{"formula": "orthorhombic Sn4Cu", "sg": "Ccce", "xc": "r2SCAN", "enthalpy of formation [eV atom⁻¹]": 0.13}
{"formula": "monoclinic BSCl", "sg": "P2_1/m", "xc": "vdW-DF3-opt1", "enthalpy of formation [eV atom⁻¹]": -0.77}